{"formula": "Ge2Sn", "sg": "P-3m1", "case": "(11-20) surface, 4.3 Å film, hydrogen-capped", "xc": "DFT-PBE", "electron affinity [eV]": 3.5}
{"formula": "AuInSe₂ (112̄0) surface", "sg": "R3m", "case": "6.5 Å thin film", "xc": "DFT-PBE", "ionization potential [eV]": 4.7}